DFT results

Calculations on MgCd2Se3 [C2] with DFT-PBEsol (remark: doubtful: a label or description may not fit the structure that was computed) yield an energy of mixing from CdSe and MgSe in the P3121 structure of 42.45 meV/atom.